Calculated properties

LDA gives a two-dimensional (2D) nanosheet of rhombohedral CdCl<sub>2</sub> (R-3m) (2 monolayers) an IP of 8.1 eV.
rVV10 predicts that a sheet of Ti2Pt3Se10 (C2/m) (1 layer) has an IP of 5.3 eV.
GGA-PBEsol predicts that the (010) monoclinic Sr<sub>2</sub>ZnNBi surface (P2<sub>1</sub>/m) (thickness t = 6.3 Å) (remark: doubtful) has an IP of 3.7 eV.
HSE12 predicts that a two-dimensional (2D) nanosheet of trigonal PbClI (P3m1) (4 monolayers) (remark: doubtful) has an IP of 7.0 eV.
HSE predicts that the (11-20) surface of KGdTe2 (R-3m) (8.9 Å film) has an IP of 4.9 eV.
LDA predicts that the (110) BC8 Si surface (7.0 Å film with H-terminated surfaces) has an IP of 4.8 eV.
GGA-PBEsol gives the (010) monoclinic Ba<sub>3</sub>Zn<sub>2</sub>P<sub>4</sub> surface (C2/m) (thickness t = 6.5 Å) (remark: doubtful: the cells may differ in a second way, such as a distortion that only some of them made, so their differences needn't come from the stated change) an IP of 2.9 eV.
LDA predicts that the (010) surface of PbCd3Se2Te2 (Amm2) (15.1 Å film) has an IP of 5.3 eV.
r²SCAN predicts that the (110) tetragonal MgZrN<sub>2</sub> surface (I4<sub>1</sub>/amd) (thickness t = 4.7 Å) has an IP of 3.7 eV.
AM05 gives the (010) monoclinic ScAgF<sub>4</sub> surface (P2<sub>1</sub>/c) (thickness t = 12.9 Å) an IP of 6.2 eV.
HSE06+D3(BJ) gives a two-dimensional (2D) nanosheet of rhombohedral YBr<sub>3</sub> (R-3) (4 monolayers) an IP of 8.2 eV.
N12-SX gives the (010) monoclinic RbGaP surface (C2/m) (thickness t = 5.9 Å) an IP of 2.6 eV.
r2SCAN+rVV10 predicts that the (010) monoclinic Sr<sub>2</sub>ScSbO<sub>6</sub> surface (P2<sub>1</sub>/c) (thickness t = 11.4 Å) has an IP of 6.3 eV.
LDA+U predicts that the (001) monoclinic KMnF<sub>3</sub> surface (P2<sub>1</sub>/m) (thickness t = 8.8 Å) (remark: not the ground state) has an IP of 5.0 eV.
mBEEF predicts that the (010) surface of SnTaNbO6 (Cm) (5.8 Å film) has an IP of 7.3 eV.
HSE predicts that the (10-10) trigonal CaZnO<sub>2</sub> surface (P3<sub>1</sub>21) (thickness t = 6.3 Å) has an IP of 5.6 eV.
HSE gives the (100) surface of BaRuIrGe2 (I-4m2) (8.5 Å film) an IP of 3.9 eV.
r²SCAN gives the (100) tetragonal BaCrO<sub>4</sub> surface (I4<sub>1</sub>/amd) (thickness t = 11.7 Å) an IP of 7.2 eV.
HISS predicts that the (001) orthorhombic Mg<sub>2</sub>SiO<sub>4</sub> surface (Fddd) (thickness t = 10.8 Å) has an IP of 8.6 eV.
GGA-PBEsol gives the (001) monoclinic LaTiO<sub>3</sub> surface (C2/m) (thickness t = 5.8 Å) an IP of 2.9 eV.
GGA-PBEsol gives a two-dimensional (2D) nanosheet of W<sub>2</sub>SeTe<sub>3</sub> (remark: doubtful) an IP of 4.9 eV.
r2SCAN+SOC predicts that the (11-20) trigonal HgGeS surface (P3m1) (thickness t = 7.1 Å) has an IP of 5.5 eV.
PBEsol+D3(BJ) gives a (11-20) surface slab of Cs<sub>4</sub>KH<sub>5</sub> (with a thickness of about 9 Å, orientation given in the ordered crystal's own axes) an IP of 2.6 eV.
r2SCAN+rVV10 gives a two-dimensional (2D) nanosheet of rhombohedral HfS<sub>2</sub> (R-3m) (layer number N = 1) an IP of 6.7 eV.